We ran MACE-MPA-0 (machine-learned potential) on Pd₃Sr₂ in Immm, No. 71 (remark: without LO-TO splitting) and found that its top optical phonon is 167 cm⁻¹.
When AlBaCa₂ in P4/mmm, No. 123 is calculated with HSE06 hybrid DFT (remark: without LO-TO splitting), the top optical phonon is 195 cm⁻¹.
We ran r2SCAN meta-GGA on InGa2P3 in Imm2 (remark: without LO-TO splitting) and found that its top optical phonon is 380 cm⁻¹.
When O₃Rb in P2₁, No. 4 is calculated with r2SCAN meta-GGA (remark: without LO-TO splitting), the top optical phonon is 1081 cm⁻¹.
We ran HSE06+D3 on FeO₄ in I4̄2m, No. 121 (at 6 GPa) (remark: without LO-TO splitting) and found that its top optical phonon is 1054 cm⁻¹.
We ran rVV10 on SnGe2Sb2Te6 in R3m (at 2 GPa) (remark: without LO-TO splitting) and found that its top optical phonon is 177 cm⁻¹.
We ran PET-OMat-S (machine-learned potential) on FeRuScZr in F4̄3m, No. 216 (-0.75% biaxial strain in the (001) plane) (remark: without LO-TO splitting) and found that its top optical phonon is 262 cm⁻¹.
We ran r2SCAN meta-GGA on chalcopyrite ZnSnAs2 in I-42d (remark: without LO-TO splitting) and found that its top optical phonon is 236 cm⁻¹.